optB88-vdW//r²SCAN+rVV10 predicts that the reaction Ru(PhEt)(Et-chd·H)* + H2 → RuH(PhEt)(Et-chd·H)* + H* (with that H on an atom that held the fragment) on methylated amorphous SiO2 (a model of SiOCH), with 2.8 Si-CH3 and 1.4 OH per nm², carrying the product of O-H* + Ru(PhEt)(Et-chd) → O-Ru(PhEt)(Et-chd·H)* (1.45 nm² cell) (remark: not checked against measurements; a lower path may exist; one patch of a glass that a learned potential made; the slab may have a lower form) has a surface reaction barrier starting from the adsorbed state of 1.15 eV and an apparent activation energy relative to the separated reactants of 1.07 eV.